When Ca2Hf3O8 (space group C2/m, #12) is calculated with DFT-r2SCAN, the isochoric specific heat at 298 K is 0.340 J/(g K).

When CaO is calculated with DFT-r2SCAN, the isochoric specific heat at 298 K is 0.746 J/(g K).

We ran DFT-r2SCAN on In3GaP4 (space group P-43m, #215) and found that its isochoric specific heat at 298 K is 0.332 J/(g K).

When LaAgGeTe3 (space group P21/m, #11) is calculated with r²SCAN+rVV10, the isochoric specific heat at 298 K is 0.209 J/(g K).

When CsHgAsS3 (space group P21/c, #14) is calculated with r²SCAN+rVV10, the isochoric specific heat at 298 K is 0.277 J/(g K).

We ran DFT-r2SCAN on GaAsO4 (space group C2221, #20) and found that its isochoric specific heat at 298 K is 0.505 J/(g K).

When Sc2O2(SeO3) (space group P21/c, #14) is calculated with DFT-r2SCAN, the isochoric specific heat at 298 K is 0.602 J/(g K).

We ran DFT-r2SCAN on perovskite SmRhO3 and found that its isochoric specific heat at 298 K is 0.324 J/(g K).